Rb$_2$AgBiI$_6$ in Fm$\bar{3}$m, cubic by DFT-HSE06 -> ΔE$_f$ -0.91 eV per atom
LiCaSb in P4/nmm, tetragonal by DFT-PBE -> ΔE$_f$ -0.94 eV per atom
LiCaF$_3$ in Pnma, orthorhombic, no spin by DFT-PBE -> ΔE$_f$ -3.48 eV per atom
spinel CdIn$_2$Se$_4$ in Fd$\bar{3}$m, cubic by r2SCAN+rVV10 -> ΔE$_f$ -0.71 eV per atom
BaSiO$_2$(OH)$_2$ in Fdd2, orthorhombic by DFT-PBE -> ΔE$_f$ -2.25 eV per atom
Cs$_2$RbLiSn$_4$ in Cmcm, orthorhombic by DFT-r2SCAN -> ΔE$_f$ -0.38 eV per atom
Zr3AlC2 MAX phase in P63/mmc by DFT-r2SCAN -> ΔE$_f$ -0.85 eV per atom
BaBeGe$_2$Te$_6$ in P1, triclinic by DFT-r2SCAN -> ΔE$_f$ -0.54 eV per atom
Ni$_{19}$O$_{21}$ in Immm, orthorhombic by r2SCAN+U -> ΔE$_f$ -1.11 eV per atom
AgBiFe$_2$O$_5$ in P4/mmm, tetragonal by r2SCAN+rVV10 -> ΔE$_f$ -1.28 eV per atom
Li2CoOSe in I4/mmm by DFT-r2SCAN -> ΔE$_f$ -1.31 eV per atom
SrBeGe in P$\bar{6}$m2, hexagonal by DFT-r2SCAN -> ΔE$_f$ -0.44 eV per atom
Gd2MgAl2 in P4/mbm by DFT-r2SCAN -> ΔE$_f$ -0.34 eV per atom
Th$_3$SnSe$_7$ in Pm, monoclinic by r2SCAN+rVV10 -> ΔE$_f$ -1.67 eV per atom
Rb2LiRhBr6 in Pnnm by r2SCAN+rVV10 -> ΔE$_f$ -1.40 eV per atom
PaCBr in P4/nmm, tetragonal by r2SCAN+rVV10 -> ΔE$_f$ -1.12 eV per atom